## chemisorbed oxygen on Ni(111) dosed at 300 K with 3 L of O2
the mean of r2SCAN and BEEF-vdW results
remark: a bulk oxide is more stable
differential E_ads(O) at final coverage: -1.80 eV
average oxygen chemisorption energy: -2.29 eV

## oxygen on a monolayer of Rh on Ir(111), after 30 L of O2 at 200 K
the mean of r2SCAN and BEEF-vdW results
differential E_ads(O) at final coverage: -1.51 eV
average oxygen chemisorption energy: -1.73 eV

## oxygen on a monolayer of Rh on Ru(0001), after 100 L of O2 at 600 K
r2SCAN (VASP) results
differential E_ads(O) at final coverage: -1.16 eV
average oxygen chemisorption energy: -1.70 eV

## chemisorbed oxygen on Ir(111) dosed at 450 K with 10 L of O2
r2SCAN (VASP) results
differential E_ads(O) at final coverage: -1.68 eV
average oxygen chemisorption energy: -1.67 eV

## surface oxygen on a monolayer Pt film on Ru(0001) after 3 × 10⁻⁶ Torr·s of O2 at 400 K
r2SCAN (VASP) results
differential E_ads(O) at final coverage: -0.43 eV
average oxygen chemisorption energy: -0.37 eV

## chemisorbed oxygen on Re(0001) dosed at 400 K with 12 L of O2
the mean of r2SCAN and BEEF-vdW results
remark: a saddle wasn't confirmed
differential E_ads(O) at final coverage: -3.14 eV
average oxygen chemisorption energy: -3.45 eV

## chemisorbed oxygen on Co(0001) dosed at 350 K with 3 L of O2
r2SCAN (VASP) results
differential E_ads(O) at final coverage: -2.75 eV
average oxygen chemisorption energy: -2.78 eV

## surface oxygen on a monolayer Ru film on Re(0001) after 1.37 × 10⁻⁶ Torr·s of O2 at 350 K
BEEF-vdW (VASP) results
differential E_ads(O) at final coverage: -2.08 eV
average oxygen chemisorption energy: -2.56 eV

## oxygen on V(110), after 3 L of O2 at 350 K
PET-MAD (a learned potential) results
differential E_ads(O) at final coverage: -5.33 eV
average oxygen chemisorption energy: -6.12 eV